| formula | system | theory | remark | result |
|---|---|---|---|---|
| gaseous CuCp(py) | name: (cyclopentadienyl)(pyridine)copper | B2GP-PLYP-D3(BJ)//ωB97X-D3(BJ) | not checked against measurements | vertical EA 0.03 eV; EA_ad 0.46 eV; VDE of the anion 0.62 eV |
| PCl3 adsorbed on bare Ru(0001) | coverage 0.99 per nm², intact | r2SCAN+rVV10 | this method missed its lab check; at best metastable, as a reacted form is lower in r2SCAN+rVV10 | binding energy to the surface (negative if bound) -2.59 eV |
| amorphous InGaZnO4 (cooled at 3 K/ps) | O atom (bonded to 3 In and 1 Ga at 1.94 to 2.34 Å), defect-free, quenched sample 4 | r2SCAN with semicore states | such values missed their lab check; a learned potential made the glass | oxygen-17 quadrupolar coupling C_Q 2.47 MHz |
| AlMe2Cl adsorbed on Si(111), with one OH on each top Si atom | non-dissociative adsorption, θ = 0.87 nm⁻² | HSE06-D3//r2SCAN+rVV10 | not checked against measurements; an idealized termination | adsorption energy with respect to 1/2 (AlMe2Cl)2(g) -0.89 eV |
| the reaction AlH(acac)* → AlH* + acac* on Al/Ni-terminated NiAl(110) | acac: acetylacetonate | harmonic transition-state theory on RPBE//rev-vdW-DF2 | - | log10 of the forward rate constant in s⁻¹ at 200 °C -4.9; log10 of the forward rate constant in s⁻¹ at 300 °C -1.7; log10 of the forward rate constant in s⁻¹ at 400 °C 0.5; log10 of the site-normalized backward rate constant in s⁻¹ at unit coverages, 300 °C 9.1 |
| hydrogenated a-SiC containing 42 atom % H (Si40C44H60 supercell) | one He atom, most stable site in a single supercell, center 2.42 Å from the nearest unperturbed host atom, shortest guest–host distance d(He–H) = 2.44 Å | rev-vdW-DF2 on r2SCAN+rVV10 geometries | not checked against measurements; the glass is a bond-switching model | E(host + dissolved gas) − E(host) − E(free gas) -0.02 eV |
| gaseous PMe2(NEtMe) | - | PBE0-D3(BJ) | - | molecular dipole 1.36 D; energy of the highest occupied molecular orbital -6.25 eV; calculated HOMO-LUMO energy gap 6.04 eV; zero-point energy (ZPE) 489.5 kJ mol⁻¹; S° at T = 298 K 412 J/(mol K); harmonic frequency of the strongest IR band 3123 cm-1 |
| amorphous SiO2 with 4.1 F per nm² | reaction F* + aniline → NHPh* + HF, 1.45 nm² cell | HSE06-D3(BJ)//r2SCAN+rVV10 | not checked against measurements; one patch of a glass that a learned potential made; the slab has a lower form | E(adsorbed products) − E(separated reactants) 0.30 eV; net reaction energy with reactants and products at infinite separation 0.61 eV; reaction energy from the separated reactants to the separated products, with the surface annealed 0.43 eV; energy required to desorb the gaseous product 0.31 eV |
| anatase TiO2 co-doped with 1 Sr on Ti and 2 F on O sites per 16 formula units | lowest-energy configuration in the search, zero-stress geometry, symmetry P-4m2, a ≤ b along the parent anatase axes, single-domain crystal at constant strain, 0 K | PBEsol | the same calculation in r2SCAN+rVV10 missed its lab check | isotropic average of the static dielectric tensor 43.6; static k-value in the a direction 52.0; εb(0) 52.0; static permittivity εc 26.8 |
| gas-phase reaction [InCl2(OEt)]2 → 2 InCl2(OEt) | - | ωB97M-V//PBE0-D3(BJ) | not checked against measurements | enthalpy of dissociation at 298 K 245.7 kJ mol⁻¹; free energy change ΔG for the reaction at 298 K, 1 bar 183 kJ mol⁻¹; free energy change ΔG for the reaction at 500 K, 1 bar 138 kJ mol⁻¹; free energy change ΔG for the reaction at 700 K, 1 bar 94 kJ mol⁻¹ |
| non-crystalline In2O3 | In atom (bonded to 6 O at 2.12 to 2.40 Å), melt-quench model no. 4, without defects | r2SCAN | such values missed their lab check, which had only other elements; a learned potential made the glass | nuclear quadrupole interaction constant C_Q(¹¹⁵In) 274 MHz; EFG asymmetry parameter η 0.30 |
| bare Cu(111) | Cl atom (in Cl3Hf; bonded to Hf; one of 3 alike) of the adsorbed product of the step HfCl4 → HfCl3* + Cl*, coverage 1.14 per nm² | PBEsol ΔSCF on r2SCAN+rVV10 geometries | its lab check passed, but had no case like this; the product may have lower forms | Cl 2p3/2 binding energy (referenced to the Fermi level, calibrated to one measured line) 198.89 eV |